Compound & Space group & Case & lab value & Functional & Result \\
\hline
GaIn$_{2}$SbSe$_{3}$ & P3m1, No. 156 & - & - & r²SCAN+rVV10 & density 5.39 g/cm³; energy above competing phases 37 meV/atom; cohesive energy 3.28 eV/atom \\
Cu7Al & Fm-3m & - & - & r2SCAN & density 8.32 g/cm³; energy above competing phases 9 meV/atom; cohesive energy 3.95 eV/atom; states at Fermi level 0.25 per eV per atom \\
Bi$_{2}$O$_{2}$Se (bismuth oxyselenide) & I4/mmm, No. 139 & - & - & r2SCAN & density 9.43 g/cm³; energy above competing phases -49 meV/atom; cohesive energy 3.60 eV/atom \\
GeO$_{4}$W & C2/c, No. 15 & - & - & r²SCAN+D4 & density 6.45 g/cm³; energy above competing phases 199 meV/atom \\
NbO$_{6}$Rb$_{2}$V & C2/m, No. 12 & - & - & r2SCAN & density 3.97 g/cm³; energy above competing phases 26 meV/atom; cohesive energy 5.57 eV/atom \\
Al$_{2}$Re & P6$_{2}$22, No. 180 & without spin polarization & - & r2SCAN & density 9.29 g/cm³; cohesive energy 5.24 eV/atom; states at Fermi level 0.518 per eV per atom \\
Ga$_{6}$Ni$_{5}$ & P-3m1, No. 164 & - & - & r2SCAN & density 8.46 g/cm³; cohesive energy 4.04 eV/atom; states at Fermi level 0.367 per eV per atom \\
LaZn$_{11}$ & I4$_{1}$/amd, No. 141 & - & density = 7.27 g/cm³ (BaCd11 type, X-ray density, X-ray powder diffraction) & r2SCAN & density 7.54 g/cm³; energy above competing phases -2 meV/atom; cohesive energy 1.94 eV/atom; states at Fermi level 0.25 per eV per atom \\